## monoclinic InAl₂N₃ [Cc], on the lattice of GaAl2N3
r2SCAN meta-GGA results
static dielectric constant κ: 8.3